Calculated properties

| Crystal | Symmetry | Case | Theory | Remark | Result |
|---|---|---|---|---|---|
| RuCoNi3Ag3 | P1, No. 1 | - | DFT-r2SCAN | - | calculated band gap 0.00 eV |
| La3FeAl2O9 | P-3m1, No. 164 | - | PBE0 | - | calculated gap between filled and empty levels 4.376 eV; largest spin moment on one atom 4.128 μB |
| ZnN2O6 | Pa-3, No. 205 | v_O (q = 0), 36-atom supercell, referenced to the pure elements | SevenNet-l3i5+D3(BJ) (machine-learned potential) | - | defect formation energy 1.31 eV |
| Nb3WV2C6 | Pm, No. 6 | Va_V (q = 0) (site 1 of 2), 24 atoms per supercell | DFT-PBEsol | - | density of states within about 0.4 eV of the Fermi level 0.379 states/eV per atom |
| ordered MgTe0.5S0.5 | Cm, No. 8 | - | DFT-r2SCAN | - | bulk modulus 46 GPa |
| TbScGe | - | (001) film, about 8 Å thick, with Y for the outermost Tb | DFT-PBEsol | - | mean distance to the nearest neighbour 2.940 Å; height between the outermost atoms 5.277 Å; distance from a replaced site to the nearest atom of the rest of the film 3.027 Å |
| Ti3FeIr2 | P4/mmm | (101) surface, 14.0 Å film | DFT (LDA) | - | calculated band gap 0.00 eV |
| VAlF5 | Immm | (001) surface, 3.8 Å film | HSEsol | doubtful: it includes the strain energy of another functional's geometry | surface energy 1.15 J/m² |